divanadium nitride (V2N) (P-31m), interstitial Mg (Mg_{i}) diffusion
functional: r²SCAN
magnesium Bader net charge in the minimum-energy state: 1.64 e
magnetic moment of Mg in the lowest-energy state: 0 μ_B
ground-state relaxation volume: 16.3 Å³
minimum Mg-N distance in the ground state: 2.06 Å

α-cristobalite SiO2(101) with 4.9 Q³ silanols/nm², Mg atom (in C7H9MgO3; bonded to C, and to 3 O of the surface) of the adsorbed product of the step O-Mg(EtCp)* + O3 → O-Mg(EtCpO3)* (earlier: Mg(EtCp)2 binds at O-H and loses EtCp as EtCpH), coverage 0.61 per nm²
functional: r2SCAN on r2SCAN+rVV10 geometries
remark: the product may have lower forms
atoms-in-molecules (AIM) charge on Mg in the ground state: 1.67 e
atoms-in-molecules (AIM) charge on Mg with the core vacancy present and its charge counted: 2.15 e
ΔN_Bader of the adsorbate (core-hole state minus ground state, overestimates charge transfer): 0.21

zinc-blende InP (F-43m), Mg on In's site next to Si on In's site, charge 0, atom: Mg with 4 P at 2.49 to 2.58 Å, part of the defect
functional: r²SCAN
QTAIM atomic charge of Mg in the ground state: 1.55 e

aluminium nitride (AlN), Mg–Si complex (Mg_{Al}–Si_{Al}), charge 0, atom: Mg with 4 N at 2.01 to 2.07 Å, part of the defect
functional: r²SCAN
QTAIM atomic charge of Mg in the ground state: 1.61 e

an extra Mg atom in amorphous Ta3N5, charge +2, mean over cells
functional: r²SCAN
remark: a learned potential made the glass
Bader charge of magnesium (Mg) at the saddle point of the diffusion hop: 1.71 e
net spin moment at the migration saddle point: 0.0 μ_B
d_NN(Mg) at the migration transition state: 1.92 Å
strain energy of the amorphous host at the migration saddle point: 2.26 eV